DFT results

Compound, Space group, Theory, Remark, ⟨vF⟩ [10⁵ m/s]
In2AgZn, P4mm, GGA-PBEsol, doubtful, 10.84